DFT results

r2SCAN+rVV10 predicts that the Rh_3 cluster on α-cristobalite SiO2(101) (2.4 OSiMe3/nm², 2.4 OH/nm²) (most stable horizontal arrangement) (remark: may include a change of the surface itself; an atom lies within the surface; the flat form isn't level) has a r_min(Rh-Rh) within the cluster of 2.37 Å, a d_min(H_surf) of 2.03 Å, a Q_Bader of the cluster of 0.10 e, a sum of the Hirshfeld spin moments of the cluster atoms of 3.0 Bohr magnetons and an E_adh, frozen free-cluster reference (positive = bound) of 2.22 eV.